formula; space group; system; theory; result
TcSi; P213, cubic; neutral antisite Si on the Tc sublattice (Si_Tc), Tc-rich case, periodic cell with 32 atoms; PET-MAD-S 1.6 (machine-learned potential); ΔE_f 2.45 eV
PdNi4; C2/m; (100) surface, 10.8 Å film; r2SCAN; magnetic moment 0.69 μB/atom